## CdFe2SiP (I4mm)
vdW-DF-cx results
volume: 14 Å³ per atom

## La3ZnIn2 (P4/mmm)
HSE06 results
bulk modulus: 49 GPa

## Ta2Si (P-3m1)
MACE-MPA-0 (machine-learned potential) results
volume: 17 Å³ per atom

## Cd4HgSeTe4 (R3m)
r2SCAN+rVV10 results
formation energy: -0.5 eV per atom

## YPd2Al (P63/mmc)
LDA results
theoretical band gap: 0.0 eV

## MoO3 (P63), +1.2% (10-10) biaxial strain
HSE06+BSE results
binding energy of the lowest direct exciton: 0.689 eV
energy of the lowest bright exciton: 3.355 eV
refractive index at 589 nm with excitons: 2.585
experiment: unstrained MoO3 (Pnma): refractive index = 2.3

## Rb2LiZrOF5 (I4mm)
PBEsol results
theoretical smallest direct gap: 5.090 eV

## Tl2Ga2STe3 (P3m1)
r2SCAN+D3(BJ) results
remark: without LO-TO splitting
highest zone-center phonon: 280 cm⁻¹

## rutile GeO2 (P42/mnm), -2.25% (110) biaxial strain
TPSSh results
theoretical band gap: 3.6 eV
experiment: unstrained GeO2 (rutile, P42/mnm): band gap = 4.68 eV

## YSc3In2N6 (P3m1), +3% biaxial strain in the (10-10) plane
HSE06 results
remark: without LO-TO splitting
highest zone-center phonon: 630 cm⁻¹

## Mo3Ge (P4/mmm)
PBEsol results
formation energy: 0.1 eV per atom
experiment: Mo3Ge (Pm-3n): formation enthalpy = -21 kJ/mol

## MgZrRh (P4/nmm)
PBEsol+DMFT results
theoretical band gap: 0.0 eV

## YGaH6 (R-3m), at the lattice parameters of YRhH6
r2SCAN results
mean distance to the nearest neighbour: 1.783 Å
mean distance from the Ga site to its 6 nearest neighbours: 1.693 Å

## Ag2CuAl3 (Cmmm)
LDA results
density of states within about 0.2 eV of the Fermi level: 0.381 states/eV per atom

## Ag3HfF7 (Cm)
HSE06 results
volume: 16 Å³ per atom

## AuCu2Zn (I4/mmm)
TM results
density of states within about 0.2 eV of the Fermi level: 0.285 states/eV per atom
mean Fermi velocity: 11.58 10⁵ m/s